low-cristobalite SiO2(101) (single-silanol coverage: 4.9 nm⁻²), band of the O-H stretch of hydrogen-bonded OH bonded to Si (one mode per cell) at the reacting site after the step O-HfCl3* + H2O2 → O-HfCl2(OOH)* + HCl (earlier: HfCl4 binds at O-H and loses Cl as HCl), supercell cross-section 1.6 nm² by HSE06-D3(BJ) (remark: such values missed their lab check in r2SCAN+rVV10; the product may have lower forms) -> harmonic wavenumber 3649 cm-1